DFT results

BaAu₆Bi₂ [Immm, #71] / r2SCAN+rVV10 / unscreened Drude plasma frequency ħω_p 4.15 eV / smallest eigenvalue of the unscreened plasma frequency tensor 3.39 eV / position of the lowest plasmon resonance 10.51 eV / plasmonic quality factor −ε1/ε2 at 633 nm 0.10 / percentage of solar radiation absorbed by an opaque slab 41 % / fraction of daylight transmitted by a 10-nm-thick film 21 %
ZrTi₂NiIr₂Al₃ [Amm2, #38] / r²SCAN / unscreened Drude plasma frequency ħω_p 1.55 eV / smallest eigenvalue of the unscreened plasma frequency tensor 0.79 eV / position of the lowest plasmon resonance 16.52 eV / percentage of solar radiation absorbed by an opaque slab 43 % / fraction of daylight transmitted by a 10-nm-thick film 20 % / bandwidth of hyperbolic dispersion 0.00 eV
Pd₂Au₃In [Fddd, #70] / r²SCAN / unscreened Drude plasma frequency ħω_p 7.04 eV / smallest eigenvalue of the unscreened plasma frequency tensor 6.22 eV / plasmonic quality factor −ε1/ε2 at 633 nm 0.70 / percentage of solar radiation absorbed by an opaque slab 30 % / fraction of daylight transmitted by a 10-nm-thick film 39 % / bandwidth of hyperbolic dispersion 0.00 eV
BaIn₇ [P4/mmm, #123] / r²SCAN / unscreened Drude plasma frequency ħω_p 5.01 eV / smallest eigenvalue of the unscreened plasma frequency tensor 2.45 eV / position of the lowest plasmon resonance 10.58 eV / plasmonic quality factor −ε1/ε2 at 633 nm 0.12 / percentage of solar radiation absorbed by an opaque slab 32 % / fraction of daylight transmitted by a 10-nm-thick film 15 %
V6Zn2C [P-62m] / r²SCAN / unscreened Drude plasma frequency ħω_p 2.84 eV / smallest eigenvalue of the unscreened plasma frequency tensor 2.20 eV / position of the lowest plasmon resonance 15.13 eV / percentage of solar radiation absorbed by an opaque slab 40 % / fraction of daylight transmitted by a 10-nm-thick film 18 % / bandwidth of hyperbolic dispersion 0.00 eV
Sr (strontium) [P6₃/mmc, #194] / r²SCAN / unscreened Drude plasma frequency ħω_p 2.16 eV / smallest eigenvalue of the unscreened plasma frequency tensor 1.99 eV / position of the lowest plasmon resonance 4.51 eV / extent of the optically clear region above the plasmon energy 0.20 eV / plasmonic quality factor −ε1/ε2 at 633 nm 1.0 / percentage of solar radiation absorbed by an opaque slab 37 %
CaIr₄Si₂ [P4₂/mnm, #136] / r²SCAN / unscreened Drude plasma frequency ħω_p 3.33 eV / smallest eigenvalue of the unscreened plasma frequency tensor 2.85 eV / position of the lowest plasmon resonance 16.48 eV / percentage of solar radiation absorbed by an opaque slab 47 % / fraction of daylight transmitted by a 10-nm-thick film 21 % / bandwidth of hyperbolic dispersion 0.00 eV
La₃Ni₄Al₄ [I4̄3m, #217] / r²SCAN / unscreened Drude plasma frequency ħω_p 2.45 eV / position of the lowest plasmon resonance 13.00 eV / percentage of solar radiation absorbed by an opaque slab 44 % / fraction of daylight transmitted by a 10-nm-thick film 23 % / mean imaginary part of the interband dielectric function from 800 to 2500 nm 33